* beta-Si3N4, N vacancy complexed with B on the Si site, charge +1, spin 1/2, on the N site with 3 Si at a mean 1.73 Å, about Cs symmetry, nucleus: N with 3 Si at 1.70 to 1.76 Å, 1.7 Å from the atom with the most spin, mean of 2 alike: DD-PBE0 on HSE06 geometries (remark: this charge is never the stable one) isotropic ¹⁴N hfcc 6.54 MHz, axial part b of the ¹⁴N hyperfine interaction (A∥ = a_iso + 2b) 1.47 MHz, ¹⁴N nuclear quadrupole coupling constant -2.30 MHz, Voronoi spin population of the atom 0.026 electrons